Calculated properties

We ran DFT-HSE06 on La₂RhIrO₆ (C2/m) and found that its computed smallest direct gap is 1.87 eV.